the monoclinic Au2Ag7Ga2(110) surface in C2/m, No. 12 (9.3 Å film) was studied in DFT (PBEsol), where its surface energy equals 0.98 J/m2.

Within DFT (PBEsol), the hexagonal BaAuSn(11-20) surface in P6_3/mmc, No. 194 (7.0 Å film) is found to have a surface energy of 0.74 J/m2.

Within HSE06 hybrid DFT, the tetragonal MgCu2GeSe4(100) surface in I-42m, No. 121 (11.4 Å film) is found to have a surface energy of 0.70 J/m2.

Within PET-OMat-S (machine-learned potential), the tetragonal SrFeCoSi2(100) surface in I-4m2, No. 119 (11.9 Å film) is found to have a surface energy of 1.51 J/m2.

the rhombohedral Sc4RhPd2Ga(10-10) surface in R-3m, No. 166 (4.0 Å film) was studied in r2SCAN meta-GGA, where its surface energy equals 1.51 J/m2.

Within PET-OMat-S (machine-learned potential), the trigonal ordered Sc0.25In0.25Al0.5N(11-20) surface in P3m1, No. 156 (5.0 Å film) is found to have a surface energy of 1.50 J/m2.

the hexagonal Zr2N2Se(10-11) surface in P6_3/mmc, No. 194 (9.2 Å film) was studied in r2SCAN meta-GGA, where its surface energy equals 1.71 J/m2.

The (010) surface of LaPd2Sn2 in C2/m (3.4 Å film) was studied in DFT (PBEsol), where its surface energy equals 1.37 J/m2.

the trigonal BaLaPd2Sb2(11-20) surface in P-3m1, No. 164 (4.6 Å film) was studied in WC (remark: doubtful: it includes the strain energy of another functional's geometry), where its surface energy equals 0.93 J/m2.

Within r2SCAN meta-GGA, the monoclinic K2HgTe2(010) surface in C2/m, No. 12 (3.5 Å film) is found to have a surface energy of 0.15 J/m2.

Within HSE06 hybrid DFT, the tetragonal InAl2As2Sb(100) surface in I-4m2, No. 119 (4.2 Å film) is found to have a surface energy of 0.52 J/m2.

The (10-10) surface of URuGa in P-62m (17.4 Å film) was studied in DFT (PBEsol), where its surface energy equals 1.87 J/m2.